Compound  Symmetry  Case  Method  Substitutional energy [eV]
ZrWO4  No. 141  Nb_Zr center, 1-in-4 replacement  GAM  3.2